formula  symmetry  case  experimental value  method  remark  result
WO3  P-421m  -  WO3 (P21/c): band gap 2.7 eV  DFT (r2SCAN)  -  theoretical largest gap near EF 1.648 eV; theoretical occupied-unoccupied gap 1.648 eV
intermetallic ScRhCu4  F-43m  neutral Sc antisite on the Rh site, 24-atom cell, from the pure elements  -  MS-B86bl  doubtful: it includes the strain energy of another functional's geometry  ΔEf 0.22 eV